First-principles data

cubic TiTaOs2 (110) (Fm-3m) by r2SCAN (remark: on (110), with the saddle 0.74 eV below the gas) → r²SCAN barrier height Eb for dissociative chemisorption of gaseous H2O 0.00 eV
tetragonal CaMg8Ni4 (I4/mmm) by r2SCAN → formation energy per atom -0.1 eV/atom